Simulation summary

crystal; symmetry; method; theoretical energy band gap [eV]
C4H12Cl4FeP; P63mc; HSE06; 3.89
MgSb2; Immm; HSE06; 0.00
Ga3Cl7; Pna21; HSE06; 5.06
Mn3VI8; R-3m; HSE06; 3.14